DFT results

According to DFT-HSE06, SrCa5Se6 [C2/m, monoclinic] has a volume per atom of 27.0 Å3/atom.
At the SCAN+rVV10 level, MgCdHg2Se4 [Pmm2, orthorhombic] shows a volume per atom of 27.9 Å3/atom.